Crystal; Space group; System; Functional; Remark; ΔE_sub [eV]
Ge3Si3N8; R3; Ga substituting for Si, 1 in 6; DFT-LDA; doubtful: it includes the strain energy of another functional's geometry; 3.02
HfZr2TiSi4; Pm; Mo substituting for Zr (site 1 of 2), 1 in 8; GGA-PBE; -; 1.51
GaAl2; P-3m1; Ge_Ga defect, 1/9 substitution; rSCAN; doubtful: it includes the strain energy of another functional's geometry; 0.34
YScSi2O7; C2; Fe_Si defect, 1/6 substitution; DFT-LDA; doubtful: it includes the strain energy of another functional's geometry; 6.34
Cd4SeTe3; Pm; Al_Cd defect (site 2 of 4), 1/16 substitution; GGA-PBEsol; -; 0.66
SnGeSiN4; Pm; Bi_Ge defect (site 1 of 2), 1/4 substitution; r2SCAN meta-GGA; doubtful: it includes the strain energy of another functional's geometry; 4.37
silicon; -; P_Si defect, 1/54 substitution; DFT-LDA; doubtful: it includes the strain energy of another functional's geometry; 0.12
rock-salt MgSe; Fm-3m; Sb substituting for Se, 1 in 16; PBE+D3(BJ); doubtful: it includes the strain energy of another functional's geometry; 3.42
GeSi5N8; I-4; Ga_Si defect (site 1 of 2), 1/10 substitution; GGA-PBE; -; 3.00
ZrTiN2; R-3m; Fe substituting for Ti, 1 in 7; MACE-MPA-0 (machine-learned potential); -; 3.71
Lu2CdS4; I41/amd; Tl_Cd defect, 1/4 substitution; GGA-PBE; -; 1.18
InAl2P2As; P3m1; Te_As defect, 1/9 substitution; GGA-PBEsol; doubtful; 0.88
w-boron nitride; P63mc; S_N defect, 1/18 substitution; MACE-MPA-0 (machine-learned potential); -; 6.30
MnAl2O4 spinel; Fd-3m; Bi substituting for Mn, 1 in 8; AM05; doubtful: it includes the strain energy of another functional's geometry; 4.56
kesterite-type copper zinc tin sulfide; -; Mg_Cu defect (site 2 of 2), 1/8 substitution; DFT-LDA; doubtful: it includes the strain energy of another functional's geometry; -1.44
Ti3Ta3Al2C4; P-3m1; Zr_Ta defect (6-fold site), 1/12 substitution; GGA-PBEsol; -; 0.15
InAlPAs; R3m; Sn_In defect, 1/7 substitution; revTPSS; doubtful: it includes the strain energy of another functional's geometry; 1.04
AlBP2; C2/m; Ge substituting for P (next to 1 Al, 2 B and 1 P), 1 in 24; SevenNet-l3i5 (machine-learned potential); doubtful: it includes the strain energy of another functional's geometry; 0.81
CdHgSTe; R3m; Se_Te defect, 1/7 substitution; GGA-PBEsol; -; -0.43
ζ-Nb4C3; -; N_C defect (site 2 of 2), 1/12 substitution; RPBE; doubtful: it includes the strain energy of another functional's geometry; -1.05
CaMgF4; I41md; Au_Ca defect, 1/4 substitution; r2SCAN meta-GGA; -; 9.94
Hf2ZrSe4Te2; P3m1; I_Se defect (site 4 of 4), 1/16 substitution; r²SCAN+D3(BJ); -; 0.70
Ta3VO10; Amm2; Mo_Ta defect (site 3 of 3), 1/9 substitution; r2SCAN meta-GGA; -; 2.58
Sn3Ge2SiN8; Imm2; Al_Ge defect, 1/4 substitution; GGA-PBE; -; -1.66
RhCuAl2; P4/mmm; Hg_Al defect, 1/16 substitution; SevenNet-0 (machine-learned potential); doubtful: it relaxed to a cell whose proportions differ from the given one's by over 8%; 1.67
defect chalcopyrite mercury gallium selenide; I-4; Br_Se defect, 1/20 substitution; PET-OMat-S (machine-learned potential); -; -0.12
Ge2BiSbTe5; R3m; Hf_Bi defect, 1/4 substitution; rVV10; -; -0.78
MgHgSeTe; R3m; P_Se defect, 1/7 substitution; DFT-LDA; doubtful: it includes the strain energy of another functional's geometry; 1.75
GeBiSbSe4; -; Mg_Sb defect in a sheet, 1/4 substitution; GGA-PBEsol; -; -2.00
Ga3AlP2Sb2; Cm; Te substituting for Sb (next to 2 Al and 2 Ga), 1 in 8; PBEsol+D3(BJ); doubtful: it includes the strain energy of another functional's geometry; -0.08
WMoSSe3; P3m1; I substituting for Se (site 2 of 3), 1 in 12; PET-OMat-S+D3(BJ) (machine-learned potential); -; 1.33
zinc-blende indium(III) nitride; -; Mg_In defect, 1/16 substitution; SevenNet-0 (machine-learned potential); -; -0.62